Calculated properties

1. reaction RuO(cod)* → Ru(cod)* + O* on Ru(0001), cod: 1,5-cyclooctadiene: optB88-vdW//rev-vdW-DF2 (remark: this method puts whole depositions too far uphill) reaction energy relative to isolated adsorbed species, without coadsorbate interactions -0.10 eV
2. dried a-SiO2 with strained, exposed Si sites and 1.4 free OH/nm², reaction O-H* + Ge2H6 → O-GeH2(GeH3)* + H2, supercell area of 1.45 nm²: ωB97M-V//r2SCAN+rVV10 (remark: not checked against measurements; one patch of a glass that a learned potential made; the slab has a lower form) reaction energy with the products still adsorbed, referenced to the separated reactants -0.58 eV, ΔE_r for non-interacting reactants going to non-interacting products -0.51 eV, ΔE_des (gaseous product) 0.07 eV
3. OH-terminated amorphous HfO2 (6.7 OH nm⁻²), reaction O-H* + Hf(MeCp)2Me2 → O-Hf(MeCp)2Me* + CH4 (Hf(MeCp)2Me2 = dimethylbis(methylcyclopentadienyl)hafnium) at a full inhibitor layer of (dimethylamino)trimethylsilane (bound by SiMe3(NMe2) + H* → SiC3H9* + C2H7N; 2.5 per nm²), less one molecule per cell,, supercell area of 1.19 nm²: optB88-vdW//r2SCAN+rVV10 (remark: not checked against measurements; one patch of a glass that a learned potential made; other bonds change too) reaction energy with the products still adsorbed, referenced to the separated reactants -2.77 eV, ΔE_r for non-interacting reactants going to non-interacting products -2.55 eV
4. clean W(110), reaction SiH3(nBu) → C4H11Si* + H* (by C-H scission; SiH3(nBu) = butylsilane), supercell area of 1.13 nm²: RPBE//r2SCAN+rVV10 (remark: not checked against measurements) reaction energy with the products still adsorbed, referenced to the separated reactants -1.31 eV
5. amorphous Si3N4 with 4.3 NH2 and 4.3 NH per nm², reaction N-H* + Ru(EtCp)2 → N-Ru(EtCp)* + EtCpH (Ru(EtCp)2 = bis(ethylcyclopentadienyl)ruthenium) at a full inhibitor layer of butanoic acid (bound by nPrCOOH + NH2* → C4H7O2* + NH3; 4.3 per nm²), less one molecule per cell,, 1.16 nm² cell: rev-vdW-DF2//r2SCAN+rVV10 (remark: not checked against measurements; its edge-sharing tetrahedra may be unusually reactive; one patch of a glass that a learned potential made; the separated products may be too high; the slab has a lower form) ΔE_r for non-interacting reactants going to non-interacting products 2.34 eV
6. dissociation step Mo(NH)F3(ad) → MoF3(ad) + NH(ad) on β-Mo2N(001) with mixed Mo/N termination: rev-vdW-DF2 (remark: this method puts whole depositions too far uphill) reaction energy relative to isolated adsorbed species, without coadsorbate interactions 0.56 eV
7. a-TiO2, reaction Ti-O + H2O → Ti-OH + H-O of one molecule with one Ti-O bond, single 1.88 Å bond picked for low TS energy, attacked Ti 5-fold coordinated by O, leaving O 3-fold coordinated by Ti with its other bonds at 101° and 127° to this one: r2SCAN on r2SCAN+rVV10 geometries (remark: the same calculation in r2SCAN+rVV10 missed its lab check on reaction energies; a learned potential made the glass; other bonds change too; the search is unsure in glasses with a metal; the attacked bond doesn't fully break) net reaction energy E_rxn (reference: molecule in vacuum and empty glass matrix, negative values favorable) -0.33 eV
8. reaction CH3C(O)CC(CH)O* + O* → CH2C(O)CC(CH)O* + OH* on the Mo(110) surface: rev-vdW-DF2 (remark: not checked against measurements) reaction energy relative to isolated adsorbed species, without coadsorbate interactions 1.13 eV
9. surface reaction SiI(ads) → I(ads) + Si(ads) on Si-terminated t-WSi2(112), t = tetragonal: RPBE//rev-vdW-DF2 (remark: not checked against measurements) reaction energy relative to isolated adsorbed species, without coadsorbate interactions -0.54 eV
10. hydrogenated amorphous SiCN with 39 atomic percent hydrogen (simulated as Si36N22C28H54), reaction Si-C + CH3OH → Si-OCH3 + H-C of one molecule with one Si-C bond, for one representative 1.9 Å Si–C bond, attacked Si coordinated by 1 N and 3 C, leaving C by 1 H and 3 Si, at 104°, 110° and 121° to the breaking bond: r2SCAN on r2SCAN+rVV10 geometries (remark: the same calculation in r2SCAN+rVV10 missed its lab check on reaction energies; the glass is a bond-switching model) net reaction energy E_rxn (reference: molecule in vacuum and empty glass matrix, negative values favorable) 2.00 eV
11. the reaction SiClN(CH3)2* → N(CH3)2* + SiCl* on Si-terminated NiSi2(111): optB88-vdW//rev-vdW-DF2 (remark: not checked against measurements) reaction energy relative to isolated adsorbed species, without coadsorbate interactions 0.23 eV
12. the reaction C2H5* → CH3* + CH2* on Al-terminated Al3Ta(110): RPBE//rev-vdW-DF2 (remark: not checked against measurements) reaction energy relative to isolated adsorbed species, without coadsorbate interactions 0.23 eV